1. Nb₅Mo in Cmmm, no. 65: HSE06 lowest zone-center optical phonon frequency (negative if imaginary) 117.6 cm^-1